According to a mean-field microkinetic model on RPBE//rev-vdW-DF2 (worse than guessing on published processes), thermal atomic layer deposition of molybdenum on Mo(110) from alternating pulses of MoO$_{2}$(acac)2 and (CH$_{3}$)$_{3}$CNH$_{2}$ (doses: 10 Pa for 2 s then 100 Pa for 10 s, with 5 s purges, acac: acetylacetonate) (remark: this model missed its lab check; the model has no sink for the precursor's carbon, so any that stays limits growth; no growth of Mo, with solid C favoured; that may be false, as this functional puts deposition too far uphill) has a net Mo deposition per ALD cycle at 100 °C of 0.00 atoms/nm² and a net Mo deposition per ALD cycle at 200 °C of 0.00 atoms/nm².